Calculated properties

Crystal  Symmetry  System  Functional  Remark  Result
Np  P4/nmm  (100) surface, 9.1 Å film  r2SCAN  -  density of states within about 0.2 eV of the Fermi level 2.435 states/eV per atom
monoclinic Sn₄Cu₂Sr₃  C2/m, monoclinic  -  PBEsol  -  computed band gap 0.00 eV
tetragonal Al₅PtIr₄  P4/mmm, tetragonal  -  PET-OMAD-S (machine-learned potential)  doubtful: it relaxed to a cell whose proportions differ from the given one's by over 8%  energy of formation -0.92 eV/atom
orthorhombic RhMgSi₂(010) slab  Cmcm, orthorhombic  thickness t = 4.5 Å  r2SCAN  -  density of states within about 0.2 eV of the Fermi level 0.753 states/eV per atom
monoclinic ordered NbMoS₃.₅Se₀.₅  Pm, monoclinic  antimony atom occupying a sulfur lattice site (site 2 of 7), 1 out of 14  HSE06+D3(BJ)  doubtful: this method may have relaxed the cell to another structure than the given one  density of states within about 0.4 eV of the Fermi level 0.242 states/eV per atom
cubic InAgYCa  F4̄3m, cubic  neutral silver on the calcium site, 32-atom supercell  r²SCAN+D3(BJ)-ATM  -  density of states within about 0.4 eV of the Fermi level 0.490 states/eV per atom
monoclinic ordered Hf₀.₇₅Ti₀.₂₅O₂  Pm, monoclinic  phosphorus atom occupying an oxygen lattice site (site 4 of 8), 1 out of 32  HISS  doubtful: the cell isn't fully relaxed  computed widest gap near the Fermi level 1.267 eV; computed gap between filled and empty levels 1.267 eV; net spin moment of the cell 1 μB; largest spin moment on one atom 0.370 μB
Hf2ZnSi  P21/m  (010) surface, 9.2 Å film  HSE06  -  density of states within about 0.2 eV of the Fermi level 0.633 states/eV per atom
monoclinic ordered Sn₀.₂₅Si₀.₇₅  Pm, monoclinic  neutral vacant tin site (site 1 of 3), Si-rich limit, 24-atom supercell  GAM  doubtful: it includes the strain energy of another functional's geometry  defect formation energy 1.10 eV
trigonal AgCo(101̄0) slab  P3̄m1, trigonal  thickness t = 7.0 Å  HSE06  -  density of states within about 0.2 eV of the Fermi level 0.293 states/eV per atom; spin polarisation near the Fermi level -10.62 %; largest spin moment on one atom 2.084 μB
monoclinic Zn₃NaKO₄  Cm, monoclinic  -  r2SCAN  -  lattice constant a 11.80 Å; lattice constant b 3.368 Å; lattice constant c 8.337 Å
In4NP3  P3m1  (11-20) surface, 8.0 Å film  HISS  -  computed band gap 1.90 eV
cubic Al₁₂Ti(001) slab  Im3̄, cubic  thickness t = 7.6 Å  MS1  -  density of states within about 0.2 eV of the Fermi level 0.308 states/eV per atom
Cu3BiS4  I-42m  neutral H interstitial, 32-atom cell  HSE06  -  density of states within about 0.4 eV of the Fermi level 0.371 states/eV per atom
monoclinic AgYS₂(100) slab  C2, monoclinic  thickness t = 10.0 Å  HISS  -  computed band gap 3.23 eV
tetragonal HgNa₂Se₂  I4/mmm, tetragonal  neutral vacant mercury site, 25-atom supercell  TM  -  net spin moment of the cell 2 μB; largest spin moment on one atom 0.360 μB